Computed values

WC run on scandium selenide (Sc2Se3) (Fddd) (remark: doubtful: it includes the strain energy of another functional's geometry) finished: formation energy = -1.8 eV per atom
optB86b-vdW run on intermetallic Zn4Ga5Al2 (C2/m) (remark: doubtful: it includes the strain energy of another functional's geometry) finished: formation energy = 0.1 eV per atom
PET-OMat-S (machine-learned potential) run on iron cobalt tin silicide (Fe4Co2SnSi) (P-4m2) finished: formation energy = -0.2 eV per atom
WC run on MnZnGa4O8 (F-43m) (remark: doubtful: it includes the strain energy of another functional's geometry) finished: formation energy = -1.8 eV per atom
PET-OMat-S (machine-learned potential) run on titanium tantalum telluride (TiTa2Te4) (C2/m) finished: formation energy = -0.4 eV per atom
PET-OMat-S (machine-learned potential) run on titanium niobium germanide (TiNb5Ge3) (R3) finished: formation energy = 0.0 eV per atom
HSE06 run on Cu2SiSe3 (Cmc21) finished: formation energy = -0.4 eV per atom
r²SCAN+rVV10 run on Mo2Se3Te (Imm2) finished: formation energy = -0.6 eV per atom